1. RuAl-on-RuAl(100) thermal ALD (Al-terminated starting surface, Ru(CO)5 pulse then AlH(CH3)2 pulse), doses: 10 Pa for 2 s then 100 Pa for 10 s, with 5 s purges: a mean-field microkinetic model on r2SCAN+rVV10//rev-vdW-DF2 (worse than guessing on published processes) (remark: this model missed its lab check; growth from the precursor alone may be false; the model has no sink for the precursor's carbon, so any that stays limits growth; some by-products' volatility is assumed; no growth of RuAl, with solid C favoured; that may be false, as this functional puts deposition too far uphill; not yet steady) net Al growth per cycle at 100 °C 0.00 atoms/nm², net Ru growth per cycle at 100 °C 0.00 atoms/nm²
2. thermal ALD of CuAl2 on Al-terminated θ-CuAl2(001) from [Cu(iPr-amd)]2, then AlI3, then H2, doses: 10 Pa for 2 s then 100 Pa for 10 s then 100 Pa for 10 s, with 5 s purges, iPr-amd: N,N'-diisopropylacetamidinate: a mean-field microkinetic model on RPBE//rev-vdW-DF2 (worse than guessing on published processes) (remark: this model missed its lab check; the precursor already loosens a ligand as it lands; the model has no sink for the precursor's carbon, so any that stays limits growth; saturation is unsure, as dense layers rebuild the surface; no growth of CuAl2, with solid AlN favoured; that may be false, as this functional puts deposition too far uphill; not yet steady) net Al growth per cycle at 300 °C -0.048 atoms/nm², net Cu growth per cycle at 300 °C -0.031 atoms/nm²
3. thermal ALD of Al3Sc on Al/Sc-terminated Al3Sc(111) from ScCp2Cl, then AlH3(N(CH3)3), doses: 10 Pa for 2 s then 100 Pa for 10 s, with 5 s purges: a mean-field microkinetic model on r2SCAN+rVV10//rev-vdW-DF2 (worse than guessing on published processes) (remark: this model missed its lab check; the model has no sink for the precursor's carbon, so any that stays limits growth; some by-products' volatility is assumed; saturation is unsure, as dense layers rebuild the surface; the cycles deposit an excess of the co-reactant's metal, with solid AlN favoured; the co-reactant alone keeps depositing its own metal) net Al growth per cycle at 400 °C 17000 atoms/nm², net Sc growth per cycle at 400 °C 0.049 atoms/nm²
4. thermal ALD of Al3Ti on Al-terminated Al3Ti(110) from TiI4, then AlH(CH3)2, doses: 10 Pa for 2 s then 100 Pa for 10 s, with 5 s purges: a mean-field microkinetic model on optB88-vdW//rev-vdW-DF2 (worse than guessing on published processes) (remark: this model missed its lab check; saturation is unsure, as dense layers rebuild the surface; the cycles deposit an excess of the co-reactant's metal, off the film's composition, with solid C favoured; the amount may depend on the film's assumed reach; the co-reactant alone keeps depositing its own metal) net Al growth per cycle at 300 °C 290000 atoms/nm², net Ti growth per cycle at 300 °C 11 atoms/nm²
5. TiBr4/purge/Al(CH3)3/purge thermal ALD cycle for TiAl on γ-TiAl(110) (Al-terminated), doses: 10 Pa for 2 s then 100 Pa for 10 s, with 5 s purges: a mean-field microkinetic model on r2SCAN+rVV10//rev-vdW-DF2 (worse than guessing on published processes) (remark: this model missed its lab check; saturation is unsure, as dense layers rebuild the surface; the slab's lower magnetic state isn't used; no growth of TiAl, with solid C favoured; that may be false, as this functional puts deposition too far uphill; not yet steady) net Al growth per cycle at 300 °C 0.10 atoms/nm², net Ti growth per cycle at 300 °C 0.00 atoms/nm²
6. CoAl deposition by thermal ALD with successive Co(C5H7O2)3, Al(CH3)3 and H2 exposures on CoAl(110) (mixed Al/Co termination), doses: 10 Pa for 2 s then 100 Pa for 10 s then 100 Pa for 10 s, with 5 s purges, acac: acetylacetonate: a mean-field microkinetic model on r2SCAN+rVV10//rev-vdW-DF2 (worse than guessing on published processes) (remark: this model missed its lab check; the model has no sink for the precursor's carbon, so any that stays limits growth; the slab's lower magnetic state isn't used; no growth of CoAl, with solid Al2O3 favoured; that may be false, as this functional puts deposition too far uphill) net Al growth per cycle at 100 °C 0.00 atoms/nm², net Co growth per cycle at 100 °C 0.00 atoms/nm²
7. thermal ALD of RhAl on Al/Rh-terminated RhAl(110) from Rh(acac)3, then AlI3, then H2, doses: 10 Pa for 2 s then 100 Pa for 10 s then 100 Pa for 10 s, with 5 s purges, acac: acetylacetonate: a mean-field microkinetic model on RPBE//rev-vdW-DF2 (worse than guessing on published processes) (remark: this model missed its lab check; the model has no sink for the precursor's carbon, so any that stays limits growth; no growth of RhAl; that may be false, as this functional puts deposition too far uphill) net Al growth per cycle at 100 °C 0.00 atoms/nm², net Rh growth per cycle at 100 °C 0.00 atoms/nm², net Al growth per cycle at 200 °C 0.00 atoms/nm², net Rh growth per cycle at 200 °C 0.00 atoms/nm², net Al growth per cycle at 300 °C 0.00 atoms/nm², net Rh growth per cycle at 300 °C 0.00 atoms/nm²
8. Al3Ta-on-Al3Ta(110) thermal ALD (Al-terminated starting surface, TaBr5 pulse then Al(C2H5)3 pulse), doses: 10 Pa for 2 s then 100 Pa for 10 s, with 5 s purges: a mean-field microkinetic model on r2SCAN+rVV10//rev-vdW-DF2 (worse than guessing on published processes) (remark: this model missed its lab check; saturation is unsure, as dense layers rebuild the surface; the cycles deposit an excess of the co-reactant's metal, off the film's composition; the amount may depend on the film's assumed reach; the co-reactant alone keeps depositing its own metal) net Al growth per cycle at 400 °C 9200 atoms/nm², net Ta growth per cycle at 400 °C 1.5 atoms/nm²
9. three-pulse thermal ALD process for NiAl with Ni(CH2CHCH2)2 first, Al(CH3)2Cl second and H2 third on Al- and Ni-co-terminated NiAl(110), doses: 10 Pa for 2 s then 100 Pa for 10 s then 100 Pa for 10 s, with 5 s purges: a mean-field microkinetic model on r2SCAN+rVV10//rev-vdW-DF2 (worse than guessing on published processes) (remark: this model missed its lab check; growth from the precursor alone may be false; the model has no sink for the precursor's carbon, so any that stays limits growth; self-limited growth, with solid C favoured) net Al growth per cycle at 200 °C 1.5 atoms/nm², net Ni growth per cycle at 200 °C 1.5 atoms/nm²
10. thermal ALD of IrAl on Al/Ir-terminated IrAl(110) from IrCp(CO)2, then AlH(CH3)2, doses: 10 Pa for 2 s then 100 Pa for 10 s, with 5 s purges: a mean-field microkinetic model on optB88-vdW//rev-vdW-DF2 (worse than guessing on published processes) (remark: this model missed its lab check; the model has no sink for the precursor's carbon, so any that stays limits growth; no growth of IrAl, with solid C favoured; that may be false, as this functional puts deposition too far uphill; the co-reactant alone keeps depositing its own metal) net Al growth per cycle at 300 °C 0.95 atoms/nm², net Ir growth per cycle at 300 °C 0.00 atoms/nm²